Calculated properties

G0W0@ωB97X-D3(BJ)//ωB97X-D3(BJ) predicts that gaseous Zn(OSiMe3)2 (name: bis(trimethylsiloxo)zinc) (remark: not checked against measurements) has an EB of occupied level 14 (numbered from the HOMO, degenerate levels grouped) of 15.8 eV, an EB of occupied level 15 (numbered from the HOMO, degenerate levels grouped) of 17.8 eV, an EB of occupied level 16 (numbered from the HOMO, degenerate levels grouped) of 18.2 eV, an EB of occupied level 17 (numbered from the HOMO, degenerate levels grouped) of 22.0 eV, an EB of occupied level 18 (numbered from the HOMO, degenerate levels grouped) of 22.9 eV and an EB of occupied level 19 (numbered from the HOMO, degenerate levels grouped) of 29.1 eV.